{"compound": "BaGa3Sn", "space_group": "I4mm", "method": "r2SCAN", "mean Bader basin volume (Ba) [Å³]": 27.4, "mean Bader basin volume (Ga) [Å³]": 22.3, "mean Bader basin volume (Sn) [Å³]": 30.4}
{"compound": "Ni2Ta3Zr", "space_group": "Fmm2, No. 42", "method": "r2SCAN", "mean Bader basin volume (Zr) [Å³]": 13.9, "mean Bader basin volume (Ta) [Å³]": 17.6, "mean Bader basin volume (Ni) [Å³]": 14.8}
{"compound": "Pd4MgY2Ge3", "space_group": "P-4m2, No. 115", "method": "r2SCAN", "mean Bader basin volume (Y) [Å³]": 16.2, "mean Bader basin volume (Mg) [Å³]": 5.9, "mean Bader basin volume (Pd) [Å³]": 22.5, "mean Bader basin volume (Ge) [Å³]": 19.0}
{"compound": "GaZn2IrSr", "space_group": "P4/mmm, No. 123", "method": "r2SCAN", "mean Bader basin volume (Sr) [Å³]": 21.0, "mean Bader basin volume (Ir) [Å³]": 26.7, "mean Bader basin volume (Zn) [Å³]": 20.6, "mean Bader basin volume (Ga) [Å³]": 22.1}
{"compound": "Co2TiY", "space_group": "P4/mmm, No. 123", "method": "r2SCAN", "mean Bader basin volume (Y) [Å³]": 15.3, "mean Bader basin volume (Ti) [Å³]": 10.5, "mean Bader basin volume (Co) [Å³]": 19.2}
{"compound": "Ag2FeGeS4", "space_group": "I-4", "method": "r2SCAN", "mean Bader basin volume (Ag) [Å³]": 21.7, "mean Bader basin volume (Fe) [Å³]": 13.1, "mean Bader basin volume (Ge) [Å³]": 13.4, "mean Bader basin volume (S) [Å³]": 25.4}
{"compound": "Pt5Zr2Si3", "space_group": "Cmc2_1, No. 36", "method": "r2SCAN", "mean Bader basin volume (Zr) [Å³]": 13.0, "mean Bader basin volume (Pt) [Å³]": 20.4, "mean Bader basin volume (Si) [Å³]": 10.4}
{"compound": "NpCsSeS", "space_group": "P-3m1, No. 164", "method": "r²SCAN+rVV10", "mean Bader basin volume (Cs) [Å³]": 37.2, "mean Bader basin volume (Np) [Å³]": 22.2, "mean Bader basin volume (Se) [Å³]": 36.3, "mean Bader basin volume (S) [Å³]": 32.6}
{"compound": "Li2Cs3Br5", "space_group": "Imm2, No. 44", "method": "r²SCAN+rVV10", "mean Bader basin volume (Cs) [Å³]": 37.3, "mean Bader basin volume (Li) [Å³]": 3.8, "mean Bader basin volume (Br) [Å³]": 42.0}
{"compound": "Al8Fe4Hf", "space_group": "I4/mmm, No. 139", "method": "r2SCAN", "mean Bader basin volume (Hf) [Å³]": 15.4, "mean Bader basin volume (Fe) [Å³]": 21.5, "mean Bader basin volume (Al) [Å³]": 10.0}
{"compound": "La2CoSi3", "space_group": "P6/mmm", "method": "r2SCAN", "mean Bader basin volume (La) [Å³]": 22.1, "mean Bader basin volume (Co) [Å³]": 18.1, "mean Bader basin volume (Si) [Å³]": 21.3}
{"compound": "ScIn", "space_group": "Cmcm", "method": "r2SCAN", "mean Bader basin volume (Sc) [Å³]": 14.4, "mean Bader basin volume (In) [Å³]": 31.9}
{"compound": "Cr4Zr4Si7", "space_group": "I4/mmm, No. 139", "method": "r2SCAN", "mean Bader basin volume (Zr) [Å³]": 14.2, "mean Bader basin volume (Cr) [Å³]": 11.3, "mean Bader basin volume (Si) [Å³]": 18.2}
{"compound": "Rb2Se2", "space_group": "P-62m, No. 189", "method": "r²SCAN+rVV10", "mean Bader basin volume (Rb) [Å³]": 30.4, "mean Bader basin volume (Se) [Å³]": 42.3}
{"compound": "SnGa5La12", "space_group": "Immm, No. 71", "method": "r2SCAN", "mean Bader basin volume (La) [Å³]": 31.0, "mean Bader basin volume (Ga) [Å³]": 31.4, "mean Bader basin volume (Sn) [Å³]": 51.5}
{"compound": "SrScIn4O8", "space_group": "R3m", "method": "r2SCAN", "mean Bader basin volume (Sr) [Å³]": 18.3, "mean Bader basin volume (Sc) [Å³]": 8.7, "mean Bader basin volume (In) [Å³]": 14.2, "mean Bader basin volume (O) [Å³]": 14.9}
{"compound": "AuAg4F", "space_group": "P4/mmm, No. 123", "method": "r2SCAN", "mean Bader basin volume (Ag) [Å³]": 16.4, "mean Bader basin volume (Au) [Å³]": 19.0, "mean Bader basin volume (F) [Å³]": 11.1}
{"compound": "magnesium monoxide", "space_group": "P6_3mc, No. 186", "method": "r2SCAN", "mean Bader basin volume (Mg) [Å³]": 5.1, "mean Bader basin volume (O) [Å³]": 18.7}
{"compound": "In5MgCa2", "space_group": "I4/mmm, No. 139", "method": "r2SCAN", "mean Bader basin volume (Ca) [Å³]": 14.6, "mean Bader basin volume (Mg) [Å³]": 11.2, "mean Bader basin volume (In) [Å³]": 32.4}
{"compound": "orthorhombic nickel monogermanide", "method": "r2SCAN", "mean Bader basin volume (Ni) [Å³]": 11.9, "mean Bader basin volume (Ge) [Å³]": 14.7}
{"compound": "Cu6OF11", "space_group": "P1", "method": "r2SCAN", "mean Bader basin volume (Cu) [Å³]": 8.9, "mean Bader basin volume (O) [Å³]": 12.5, "mean Bader basin volume (F) [Å³]": 12.3}
{"compound": "InZnIrNi", "space_group": "F-43m, No. 216", "method": "r2SCAN", "mean Bader basin volume (Ni) [Å³]": 12.5, "mean Bader basin volume (Ir) [Å³]": 20.2, "mean Bader basin volume (Zn) [Å³]": 11.3, "mean Bader basin volume (In) [Å³]": 14.0}
{"compound": "Zn2Pt9Cr", "space_group": "P4/mmm, No. 123", "method": "r2SCAN", "mean Bader basin volume (Cr) [Å³]": 9.3, "mean Bader basin volume (Pt) [Å³]": 16.5, "mean Bader basin volume (Zn) [Å³]": 9.8}
{"compound": "Mg2CaCs3Cl9", "space_group": "P-3m1, No. 164", "method": "r²SCAN+rVV10", "mean Bader basin volume (Cs) [Å³]": 35.3, "mean Bader basin volume (Ca) [Å³]": 12.6, "mean Bader basin volume (Mg) [Å³]": 5.6, "mean Bader basin volume (Cl) [Å³]": 30.9}